{"formula": "β-ZrF4 (-111) surface", "case": "ligand transfer F* + Zn(CH3)2 → CH3* + ZnF(CH3), which hands CH3 to a top Zr atom (originally bonded to 6 F), lateral cell area of 1.80 nm²", "xc": "r2SCAN+rVV10", "bond length of the newly formed C–Zr bond in the product state [Å]": 2.18}